formula & symmetry & system & theory & result \\
\hline
monoclinic TlZn2I5 & C2 & in the CsZn2I5 lattice & PBEsol & calculated lowest direct bandgap 2.993 eV \\
tetragonal YAlO2S & P4mm & - & HSE06 & calculated lowest direct bandgap 4.681 eV; median photon energy hν for optical transitions 9.495 eV \\
orthorhombic In4BP3As2 & Imm2 & - & revTPSS & calculated lowest direct bandgap 0.209 eV \\
Cd2Zn3Se5 & I-4m2 & - & RS-DDH & calculated lowest direct bandgap 1.886 eV \\
uzonite (tetraarsenic pentasulfide) & - & - & PBEsol+D3 & calculated lowest direct bandgap 2.030 eV \\
monoclinic Sc2Ga4AlInO12 & C2 & uniaxially strained by -1% along [100] & DD-r2SCANH & calculated lowest direct bandgap 5.643 eV \\
monoclinic ordered BBr1.5I1.5 & Pm & at 4 GPa & DD-RSH-CAM & calculated lowest direct bandgap 4.328 eV \\
Ba3La3LuO9 & R3 & - & HSE12 & calculated lowest direct bandgap 4.923 eV \\